DFT results

Crystal	Case	Method	Remark	Reverse activation barrier from the separately adsorbed products [eV]
reaction HCOOH* → HCO* + OH* on Ru(0001) precovered with 1.3 hfac per nm²	1.59 nm² cell, hfac: hexafluoroacetylacetonate	optB88-vdW//rev-vdW-DF2	the same calculation in rev-vdW-DF2 missed its lab check on clean surfaces' barriers	0.75
the reaction SiH4* + F* → SiH3* + HF* on Ir(211) precovered with 12.8 F per nm²	1.09 nm² cell	optB88-vdW//rev-vdW-DF2	the same calculation in rev-vdW-DF2 missed its lab check on clean surfaces' barriers; the layer rearranges into a higher form than its reference, and a lower one may exist; an adsorbed state may be short-lived; a pose with a barely broken bond is lower; the products may have a lower form, or attract	1.80
the reaction WCl5* + Si* → WCl4* + SiCl* on Si-terminated tetragonal WSi2(112) precovered with 14.5 Si per nm²	1.24 nm² cell	rev-vdW-DF2	this method missed its lab check on clean surfaces' barriers; the surface itself rearranges; an adsorbed state may be short-lived; the layer rearranges into a lower form than its reference; the barrier may be too high, as the path starts above the reactants' lowest state; the search may have missed a lower arrangement of the layer; the path may rise further; only an estimate, as no saddle converged; further bonds break past the saddle	2.31